Simulation summary

| formula | system | method | remark | energy relative to the polar orthorhombic Pca2_1 phase [meV per formula unit] |
|---|---|---|---|---|
| monoclinic (P21/c) ZrO<sub>2</sub> with La on 3.12% and Sc on 3.12% of cation sites and compensating vacancies on 1.56% of O sites | fully relaxed, single Zr<sub>30</sub>LaScO<sub>63</sub> SQS | r2SCAN+rVV10 | not checked against measurements | -21.1 |
| non-polar orthorhombic (Pbcn) HfO2 with Pr on 12.5% of the cation sites and compensating vacancies on 3.12% of the O sites | stress-free, one quasi-random Hf28Pr4O62 cell | r2SCAN meta-GGA | not checked against measurements; the polar phase is strongly distorted | 37.9 |
| tetragonal P42/nmc Hf<sub>0.5</sub>Zr<sub>0.5</sub>O<sub>2</sub> with La substituting 3.12% of the cation sites and H substituting 1.56% of the anion sites | fully relaxed, single Zr<sub>16</sub>Hf<sub>15</sub>LaO<sub>63</sub>H SQS | DFT (PBEsol) | the same calculation in r2SCAN+rVV10 missed its lab check | 50.7 |
| antipolar orthorhombic (Pbca) Hf0.5Zr0.5O2 with Eu on 18.8% of the cation sites and compensating vacancies on 4.69% of the O sites | stress-free, one quasi-random Hf13Zr13Eu6O61 cell | DFT (PBEsol) | not checked against measurements; the polar phase is strongly distorted; a more distorted form of the stress-free polar phase is lower; the antipolar phase is strongly distorted; a more distorted form of the stress-free antipolar phase is lower | -17.7 |
| antipolar orthorhombic (Pbca) Hf<sub>0.5</sub>Zr<sub>0.5</sub>O<sub>2</sub> doped with 18.8 cat.% Tb, charge-compensated by oxygen vacancies on 4.69% of the O sites | fully relaxed, single Hf<sub>13</sub>Zr<sub>13</sub>Tb<sub>6</sub>O<sub>61</sub> SQS | DFT (PBEsol) | not checked against measurements; the polar phase is strongly distorted; a more distorted form of the stress-free polar phase is lower; the antipolar phase is strongly distorted; a more distorted form of the stress-free antipolar phase is lower | -16.3 |
| antipolar Pbca-Hf<sub>0.5</sub>Zr<sub>0.5</sub>O<sub>2</sub> with 6.25% of the host cations replaced by strontium and 12.5% by tantalum | fully relaxed, single Hf<sub>13</sub>Zr<sub>13</sub>Ta<sub>4</sub>Sr<sub>2</sub>O<sub>64</sub> SQS | r2SCAN meta-GGA | not checked against measurements | -10.5 |
| antipolar orthorhombic (Pbca) Hf0.5Zr0.5O2 with Y on 3.12% of the cation sites and F on 1.56% of the anion sites | stress-free, one quasi-random Zr16Hf15YO63F cell | DFT (PBEsol) | not checked against measurements | -12.3 |
| tetragonal P42/nmc Hf<sub>0.5</sub>Zr<sub>0.5</sub>O<sub>2</sub> with Al substituting 6.25% of the cation sites and F substituting 3.12% of the anion sites | fully relaxed, single Hf<sub>15</sub>Zr<sub>15</sub>Al<sub>2</sub>O<sub>62</sub>F<sub>2</sub> SQS | DFT-LDA | the same calculation in r2SCAN+rVV10 missed its lab check | 13.1 |
| antipolar orthorhombic (Pbca) Hf0.5Zr0.5O2 with Y on 12.5% of the cation sites and Mo on 6.25% of the cation sites | stress-free, one quasi-random Hf13Zr13Y4Mo2O64 cell | r2SCAN+rVV10 | not checked against measurements | -4.2 |
| S-substituted tetragonal HfO<sub>2</sub> (P42/nmc) with S on 1.56% of the anion sites | supercell of Hf<sub>32</sub>O<sub>63</sub>S, σ<sub>ij</sub> = 0 for all components | r2SCAN meta-GGA | the same calculation in r2SCAN+rVV10 missed its lab check; the tetragonal cell is distorted, and is tetragonal only on average | 68.5 |
| Sc/P co-doped orthorhombic Pbcn HfO<sub>2</sub> with 3.12% Sc and 3.12% P on the cation sites | fully relaxed, single Hf<sub>30</sub>ScPO<sub>64</sub> SQS | r2SCAN+rVV10 | not checked against measurements | 58.9 |
| (Sr, W)-codoped t-HfO<sub>2</sub> (P42/nmc) with dopants on 6.25% and 6.25% of cation sites, respectively | fully relaxed, single Hf<sub>28</sub>Sr<sub>2</sub>W<sub>2</sub>O<sub>64</sub> SQS | HSE06 on r2SCAN+rVV10 geometries | the same calculation in r2SCAN+rVV10 missed its lab check; the tetragonal cell is distorted, and is tetragonal only on average | -1.9 |
| antipolar orthorhombic HfO<sub>2</sub> (Pbca) with 6.25 cat.% Y, 6.25 cat.% Gd and charge-compensating oxygen vacancies (3.12% of O sites) | fully relaxed, single Hf<sub>28</sub>Y<sub>2</sub>Gd<sub>2</sub>O<sub>62</sub> SQS | r2SCAN meta-GGA | not checked against measurements | -3.9 |
| monoclinic (P21/c) ZrO2 with Al on 3.12% of the cation sites and Cl on 1.56% of the anion sites | stress-free, one quasi-random Zr31AlO63Cl cell | r2SCAN+rVV10 | not checked against measurements | -31.2 |
| antipolar orthorhombic (Pbca) Hf0.5Zr0.5O2 with Al on 12.5% of the cation sites and Mo on 6.25% of the cation sites | stress-free, one quasi-random Hf13Zr13Al4Mo2O64 cell | DFT-LDA | not checked against measurements | 15.8 |
| monoclinic (P21/c) Hf<sub>0.5</sub>Zr<sub>0.5</sub>O<sub>2</sub> with Al on 3.12% and Gd on 3.12% of cation sites and compensating vacancies on 1.56% of O sites | fully relaxed, single Hf<sub>15</sub>Zr<sub>15</sub>AlGdO<sub>63</sub> SQS | r2SCAN meta-GGA | not checked against measurements | -48.6 |